Q: What does r2SCAN meta-GGA give for diffusion of interstitial Sn in zinc-blende aluminum arsenide (path: the lowest for long-range travel, charge +2) (remark: a rival form or path lies close; not checked against measurements)?
A: The lowest principal value of the saddle's elastic dipole less the ground state's orientation average (positive if it expands the crystal) is -8.2 eV, the middle principal value of the saddle's elastic dipole less the ground state's orientation average (positive if it expands the crystal) is 0.2 eV and the highest principal value of the saddle's elastic dipole less the ground state's orientation average (positive if it expands the crystal) is 8.0 eV.

Q: What does RPBE give for Zr migration by the vacancy mechanism in rock-salt TaC (space group Fm-3m) (path: the lowest for long-range travel, on Ta's site, paired with a vacancy of Ta) (remark: a rival form or path lies close; not checked against measurements)?
A: The lowest principal value of the saddle's elastic dipole less the ground state's orientation average (positive if it expands the crystal) is 2.3 eV, the middle principal value of the saddle's elastic dipole less the ground state's orientation average (positive if it expands the crystal) is 10.6 eV and the highest principal value of the saddle's elastic dipole less the ground state's orientation average (positive if it expands the crystal) is 36.0 eV.

Q: What does DFT (PBEsol) give for diffusion of interstitial Pt in α-alumina (path: the lowest for long-range travel, charge +2) (remark: a change of spin could lower the barrier; a rival form or path lies close; the supercell may bias an open shell's anisotropy; not checked against measurements)?
A: The lowest principal value of the saddle's elastic dipole less the ground state's orientation average (positive if it expands the crystal) is -2.4 eV, the middle principal value of the saddle's elastic dipole less the ground state's orientation average (positive if it expands the crystal) is 8.3 eV and the highest principal value of the saddle's elastic dipole less the ground state's orientation average (positive if it expands the crystal) is 22.2 eV.

Q: What does r2SCAN meta-GGA give for diffusion of interstitial Zn in wurtzite beryllium oxide (path: the lowest for long-range travel within one plane, charge +2) (remark: not checked against measurements)?
A: The lowest principal value of the saddle's elastic dipole less the ground state's orientation average (positive if it expands the crystal) is -1.3 eV, the middle principal value of the saddle's elastic dipole less the ground state's orientation average (positive if it expands the crystal) is 0.8 eV and the highest principal value of the saddle's elastic dipole less the ground state's orientation average (positive if it expands the crystal) is 3.7 eV.

Q: What does DFT (PBEsol) give for the Cl–vacancy pair moving on the O sublattice in rhombohedral lanthanum aluminate (path: the lowest for long-range travel, charge +3) (remark: rough, as the host's stress is far from linear; the pair may not be bound; a rival form or path lies close; an unconfirmed saddle; not checked against measurements)?
A: The lowest principal value of the saddle's elastic dipole less the ground state's orientation average (positive if it expands the crystal) is -8.8 eV, the middle principal value of the saddle's elastic dipole less the ground state's orientation average (positive if it expands the crystal) is 5.9 eV and the highest principal value of the saddle's elastic dipole less the ground state's orientation average (positive if it expands the crystal) is 11.1 eV.